First-principles data

Q: What does rev-vdW-DF2 give for SiF3I adsorbed on Si-terminated PtSi(011) (axes b < a < c)?
A: The F-Si bond length within the adsorbate is 1.58 Å and the Si-I bond length within the adsorbate is 2.40 Å.